DFT results

Q: What does MACE-MPA-0 (machine-learned potential) give for cubic FeSiAs in No. 216?
A: The E_form is -0.09 eV/atom.

As measured, unstrained CuCl (F-43m) has a band gap of 3.4 eV (direct).
Task: estimate the PW91 result for wurtzite CuCl in No. 186 (biaxially strained by +0.5% in the (0001) plane).
Answer: calculated smallest direct gap 0.937 eV

Task: estimate the PBE0@PBE result for monoclinic MgCdZn2Se4 in No. 6.
Answer: calculated smallest direct gap 2.982 eV

Q: What does PBE give for CdSb-type ZnAs?
A: The longest center-to-vertex distance in the As coordination polyhedron is 2.711 angstrom.

Task: estimate the PBEsol result for orthorhombic In2Al2PBi3 in No. 25 (shear strain of +1.5% between the [001] and [100] directions).
Answer: E(ε) − E(0) 0.598 meV/atom and tangential stress 0.405 GPa

Task: estimate the PBE result for triclinic Si3GeN4SeO in No. 1 (remark: doubtful).
Answer: average electron effective mass 0.72 m0

Task: estimate the PBEsol result for Sr2Ga3Al5 in P2 (-2.4% uniaxial strain along [001]).
Answer: atomic volume 21.1 A^3/atom

Task: estimate the PBE result for orthorhombic FeRh3Pb5 in No. 69.
Answer: unit-cell edge length a 5.722 angstrom, lattice parameter b 10.03 angstrom and unit cell dimension c 27.29 angstrom

Task: estimate the r2SCAN result for tetragonal Sc2TaVO8 in No. 82 (biaxially strained by -2% in the (001) plane).
Answer: unit-cell edge length a 4.837 angstrom, unit cell dimension c 10.70 angstrom, mass density 5.968 g/cc, mean NN distance 1.853 angstrom, minimum distance from O to its nearest neighbors 1.721 angstrom and longest center-to-vertex distance in the O coordination polyhedron 2.225 angstrom

Q: What does PBE+D4 give for trigonal MgZn2O3 in No. 164?
A: The atomic volume is 9.7 A^3/atom.

Q: What does r2SCAN+D3(BJ) give for hexagonal GaS in No. 187 (+3% biaxial strain in (0001), no Poisson relaxation)?
A: The E(ε) − E(0) is 17.49 meV/atom and the average in-plane stress (tensile positive) is 4.135 GPa.

Q: What does PBE give for ScPdZnAl in F-43m?
A: The E_form is -0.65 eV/atom.